Simulation summary

crystal  space group  theory  remark  top zone-centre optical mode [1/cm]
Fe2Co3Ni3  No. 166  PET-OMat-S (machine-learned potential)  without LO-TO splitting  247